Calculated properties

With PBE, we obtain for a sheet of Bi2Te2Se (remark: doubtful) an electron affinity of 4.4 eV.
With PBE, we obtain for a (010) slab of orthorhombic Ta2O5 (Cmmm, No. 65) (12.9 Å film) a calculated band gap of 1.0 eV. In experiments on bulk Ta2O5 (phase not stated), the band gap is 4.2 eV (300 K).
Calculations on a sheet of rhombohedral Bi2Se3 (R-3m, No. 166) (2 layers) with LDA yield an ionization potential of 5.8 eV.
With PBE, we obtain for the P_S defect (4-fold site) in orthorhombic AgTaS3 (Cmcm, No. 63) (5.56% P) (remark: doubtful) a density of states within about 0.4 eV of the Fermi level of 0.148 states/eV per atom.
Calculations on the neutral V_Si defect (site 5 of 6) in monoclinic ordered TiTa0.5Nb0.5Si4 (Cm, No. 8) (24-atom cell) with PBEsol yield a density of states within about 0.4 eV of the Fermi level of 0.305 states/eV per atom.
With r2SCAN+D4, we obtain for a (111) film of CaCd3 (about 13 Å thick, with Bi for the outermost Ca) a work function of 3.8 eV.
Calculations on SnSb2Te4 (R-3m) with r2SCAN+rVV10 yield a calculated smallest direct gap of 0.217 eV.
With r2SCAN, we obtain for a (110) slab of B1 LiCl (3.6 Å film) an electron affinity of 1.4 eV.
With CHGNet 0.3.0 (machine-learned potential), we obtain for a (010) slab of orthorhombic ordered Mg0.5Zn0.5O (Pmc2_1, No. 26) (5.6 Å film) a surface energy of 1.1 J/m².
Calculations on orthorhombic SiO2 (Pna2_1, No. 33) with PBE0@PBE yield a calculated band gap of 8.2 eV. In experiments on SiO2 (phase not stated), the band gap is 9.0 eV (300 K).
With PW91, we obtain for a (001) slab of cubic MgO (Fm-3m, No. 225) (10.5 Å film) an ionization potential of 5.2 eV. As measured, MgO (Fm-3m) has an ionisation energy of 6.7 eV (MIES).
Calculations on hexagonal BP (P6_3/mmc, No. 194) with SCAN (remark: doubtful: the gap is so narrow that the bands may be inverted) yield a hole mass (harmonic mean over directions) of 0.264 m_e.